Simulation summary

## V2PdCu (P4/mmm)
SCAN+rVV10 results
near-Fermi-level density of states (DOS, window half-width ≈ 0.4 eV): 0.908 states/eV per atom

## NbCoP (P31m), neutral Nb vacancy, 27-atom cell
MS-PBEl results
near-Fermi-level density of states (DOS, window half-width ≈ 0.4 eV): 0.728 states/eV per atom